Calculated properties

Compound & Space group & Case & Functional & Remark & Result \\
\hline
Ba$_3$Sr$_2$In$_4$ & P-3m1 & Hf substituting for Sr, 1/8 substitution & hybrid DFT (HSE06) & - & electronic density of states near the Fermi level (within about 0.4 eV) 0.591 states/eV per atom \\
BaLaNi$_2$As$_2$(11-20) surface & P-3m1 & slab thickness = 6.2 Å & hybrid DFT (HSE06) & - & E$_{vac}$ − E$_F$ 3.4 eV \\
Cs4TlCl5 & I4 & neutral Tl interstitial, 40-atom cell & hybrid DFT (HSE06) & - & largest displacement magnitude among host-lattice atoms 1.496 Å \\
CaCuBN & P4/nmm & Pb substituting for Ca, 1/8 substitution & rev-vdW-DF2 & - & electronic density of states near the Fermi level (within about 0.4 eV) 0.261 states/eV per atom \\
CoSe$_2$ & C2/m & - & HSE03 & - & electronic density of states near the Fermi level (within about 0.2 eV) 0.212 states/eV per atom \\
Zr$_2$NiGe$_2$ & C2/m & - & SG4 & - & electronic density of states near the Fermi level (within about 0.2 eV) 0.551 states/eV per atom \\
Fe4CoSi & P4/mmm & (110) surface, 7.9 Å film & HISS & - & calculated E$_g$ 0.0 eV \\
SrSeO$_3$ & Pnma & Zr substituting for Se, 1/8 substitution & r2SCAN+rVV10 & - & calculated widest gap in the density of states around E$_F$ 4.029 eV; calculated E$_{LUMO}$ − E$_{HOMO}$ 4.029 eV \\
Sc$_2$TiInO & P4/mmm & Sn substituting for Ti, 1/6 substitution & DFT (r2SCAN) & - & ΔE$_{sub}$ 1.2 eV \\
MoFe$_2$Pt$_3$ & P4/mmm & - & DFT (r2SCAN) & - & wavenumber of the lowest-lying optical phonon at the Brillouin zone centre (negative if imaginary) 59.54 1/cm \\
Ge$_7$Si$_5$ & Pm & neutral missing Si atom (site 2 of 5), periodic cell with 24 atoms & DFT (r2SCAN) & - & mean radial displacement of the defect's first coordination shell (positive outward) -0.025 Å; largest displacement magnitude among host-lattice atoms 0.392 Å \\
Rb$_2$CaZnF$_6$ & Fm-3m & O substituting for F, 1/24 substitution & DFT-PBEsol & - & total spin magnetic moment of the cell 1 Bohr magnetons; largest atomic spin magnetic moment 0.776 Bohr magnetons \\
YNi$_2$Zn$_4$(100) surface & I4/mmm & slab thickness = 9.5 Å & DFT (r2SCAN) & - & average nearest-neighbor distance 2.486 Å; distance between the top and bottom atomic planes of the slab 8.798 Å; minimum interatomic distance 2.383 Å \\
VPt12Au3 & P4/mmm & neutral O interstitial, 32-atom cell, from the pure elements & DFT (r2SCAN) & - & ΔE$_f$ 3.0 eV \\
Cu$_3$AsS$_4$ & P-43m & F substituting for S, 1/16 substitution & MS-PBEl & doubtful: the average over energy may be far from the value at the Fermi level itself, and can even change the other way & electronic density of states near the Fermi level (within about 0.4 eV) 0.340 states/eV per atom \\
CaSn$_2$Sb & P4/mmm & neutral Sb on the Sn site, pure-element reservoirs, 32-atom supercell & DFT-PBEsol & - & ΔE$_f$ 0.1 eV \\
MoN & P6$_3$/mmc & - & DFT (r2SCAN) & - & a 2.845 Å; lattice parameter c 11.40 Å \\
Co$_{21}$Ga$_2$B$_6$ & Fm-3m & Ir substituting for Co (next to 2 B), 1/21 substitution & optB88-vdW & doubtful & total spin magnetic moment of the cell 15.38 Bohr magnetons \\
TiW$_2$AgAl$_5$ & Fmm2 & - & DFT-PBEsol & - & electronic density of states near the Fermi level (within about 0.2 eV) 0.751 states/eV per atom \\
ScVAu4 & P4/mmm & (110) surface, 9.7 Å film & DFT-PBEsol & - & E$_{vac}$ − E$_F$ 4.5 eV \\
B11 TiAg & P4/nmm & K substituting for Ti, 1 in 16 & DFT (LDA) & - & electronic density of states near the Fermi level (within about 0.4 eV) 0.694 states/eV per atom \\
CsVP2S7 & C2 & neutral S vacancy (site 2 of 4), 33-atom cell & GW (G₀W₀@r2SCAN) & - & calculated widest gap in the density of states around E$_F$ 1.760 eV; calculated E$_{LUMO}$ − E$_{HOMO}$ 1.760 eV \\
ordered Cd$_{0.25}$Zn$_{0.75}$S(11-20) surface & R3m & slab thickness = 9.6 Å & PET-OMAD-S+D3(BJ) (machine-learned potential) & - & γ$_{surf}$ 0.7 J m-2 \\
Ta5NbRu6 & C2/m & neutral Ru vacancy (next to 2 Nb, 5 Ru and 6 Ta), 24-atom cell, from the pure elements & mBEEF & doubtful: it includes the strain energy of another functional's geometry & ΔE$_f$ 2.8 eV \\